At the PBEsol on HSE06 geometries level, a beryllium-for-silicon substitution adjacent to a titanium-for-silicon substitution in 4H-SiC (S = 1 defect in 4H, Q = 0, occupying Si_h and Si_k, ~Cs symmetry) shows a total spin population on the Be atoms of 0.09 electrons, a total spin population on the C atoms of 1.67 electrons, a total spin population on the Si atoms of 0.14 electrons and a total spin population on the Ti atoms of 0.10 electrons.
At the r2SCAN on HSE06 geometries level, substitutional beryllium adjacent to a monovacancy in diamond (C) (-1 charge state, S = 1/2, symmetry close to Cs) shows a total spin population on the Be atoms of -0.02 electrons and a total spin population on the C atoms of 1.02 electrons.